Simulation summary

GGA-PBEsol run on Al10Ge2O19 [No. 36], P_O (site 15 of 15), 1 in 38 (remark: doubtful) finished: largest local spin magnetic moment μ_spin = 0.189 μB
BLYP run on ordered Mg0.5Cd0.5Se [No. 115], Bi_Se, 1 in 16 finished: total spin magnetic moment of the cell = 0.996 μB, largest local spin magnetic moment μ_spin = 0.265 μB